{"formula": "silicon-I", "case": "substitutional potassium (K_{Si})", "xc": "DD-RSH-CAM", "nearest-neighbour distance dNN of K (neighbour: Si), charge +1 [Å]": 2.99, "displacement of K from the lattice site in charge state +1 [Å]": 0.75, "nearest-neighbour distance dNN of K (neighbour: Si), charge 0 [Å]": 2.78, "displacement of K from the lattice site in charge state 0 [Å]": 1.27, "nearest-neighbour distance dNN of K (neighbour: Si), charge -1 [Å]": 2.77, "displacement of K from the lattice site in charge state -1 [Å]": 1.30}